Compound  System  Functional  Remark  Reverse activation energy relative to the separately adsorbed products [eV]
the reaction Si2H6* → SiH3SiH2* + H* on Mo(110) precovered with 2.9 (CH3)3CN per nm²  1.75 nm² cell  r²SCAN+rVV10//rev-vdW-DF2  the same calculation in rev-vdW-DF2 missed its lab check on clean surfaces' barriers; an adsorbed state may be short-lived; the saddle is mainly another motion than the bond's breaking  3.33